## Cs2LiCrH6 (P-3m1, #164), alternating spin-up and spin-down (10-11) planes
SOGGA results
largest spin moment on one atom: 2.860 μB
energy relative to the ferromagnetic start: -0.58 meV per Cr atom

## Sr2Co2CP2 (C2/m, #12)
DFT (r2SCAN) results
density: 5.001 g/cm³
mean distance to the nearest neighbour: 2.176 Å
lattice constant a: 10.86 Å
lattice constant b: 3.871 Å
lattice constant c: 7.040 Å
β of the conventional cell: 124.6 °

## CTe2 (Pbcn, #60)
PBEsol+D3 results
remark: doubtful
electron effective mass: 0.83 m_e

## CoCu4In7 (Cmm2)
MACE-MPA-0 (machine-learned potential) results
volume: 19.2 Å³/atom

## Zn3SiO2F6 (P-3m1, #164)
DFT (LDA) results
electron effective mass: 0.49 m_e

## Ti3VRu2Si4 (Amm2), -1.5% uniaxial strain along [010]
DFT (PBEsol) results
magnetic moment: 0.06 μB/atom

## Cd4Mg3S6Se (R3m, #160)
hybrid DFT (HSE06) results
density: 3.804 g/cm³
mean distance to the nearest neighbour: 2.504 Å
lattice constant a: 4.119 Å
lattice constant c: 70.75 Å
mean distance from the Mg site to its 4 nearest neighbours: 2.488 Å

## CoNiMn2 (P-6m2)
PBEsol+DMFT results
largest lasting moment of a d shell in the paramagnet: 1.383 μB
largest instantaneous moment of a d shell: 2.437 μB
mass enhancement of the quasiparticles: 1.904

## CsNa4LiBi2 (P3m1, #156)
DFT (r2SCAN) results
formation energy: -0.48 eV/atom

## Zr2Nb2Ge3 (C2/m, #12), (001) biaxial strain, ε = +2.25%
DFT (r2SCAN) results
density of states within about 0.2 eV of the Fermi level: 0.416 states/eV per atom
energy relative to the unstrained cell: 13.11 meV/atom
mean in-plane stress, positive in tension: 4.861 GPa

## Hg4Sn4PNAs6 (P1, #1)
SevenNet-0+D3(BJ) (machine-learned potential) results
shear modulus (Hill average): 8.91 GPa
Young's modulus (Hill average): 25.19 GPa
Poisson's ratio (Hill average): 0.413
longitudinal speed of sound in a polycrystal: 2.920 km/s
transverse speed of sound in a polycrystal: 1.124 km/s
elastic Debye temperature: 128.0 K

## Ta12RhAuSb2 (Pmm2, #25), (001) biaxial strain, ε = +0.8%
hybrid DFT (HSE06) results
density of states within about 0.4 eV of the Fermi level: 0.582 states/eV per atom
energy relative to the unstrained cell: 3.321 meV/atom
mean in-plane stress, positive in tension: 3.623 GPa